DFT results

With r2SCAN+rVV10, we obtain for wurtzite Zn0.67Mg0.33O:Ce with 2.08% cation-site substitution and 2.08% of cation sites vacant for charge compensation (fully relaxed Zn30Mg16CeO48 supercell, one special quasi-random structure) an effective coordination number of O of 3.9 and an average bond length of O of 1.970 Å.

With RPBE//r2SCAN+rVV10, we obtain for the reaction EtSH → SEt* + H* (by S-H scission; EtSH = ethanethiol) on bare Cu(111) (0.88 nm² cell) (remark: not checked against measurements) a ΔE_rxn (separated reactants → adsorbed products, surface annealed) of -0.34 eV.

With r2SCAN+rVV10 on rescaled PBEsol geometries, we obtain for the step along [010] on the (100) surface of Ir in Fm-3m (unreconstructed, one layer high, from the vicinal (701) surface with terraces 13.4 Å wide) (remark: this method missed its lab check) a formation energy per step-edge period of 513 meV and a step formation energy β per unit length of 133.3 meV/Å.

With ωB97M-V/C-PCM//B3LYP-D4, we obtain for the aqueous cleavage of the Si-O bond of SiF2-O in the ring SiF2O(SiH2O) (a cluster model of strained SiO2) by F⁻ (3 further explicit waters, etchant at 1 mol/L, associative path) (remark: this method missed its lab check) a reactant-complex free energy at 25 °C, referenced to the free reactants of 43.8 kJ/mol, a ΔG of the adduct intermediate with respect to the separate reactants at 25 °C of -75.8 kJ/mol, a G_rel(TS2) at 25 °C (Si–O bond rupture, isolated reactants = 0) of -59.7 kJ/mol and a ΔG of the product complex vs. separated reactants (25 °C) of -145.6 kJ/mol.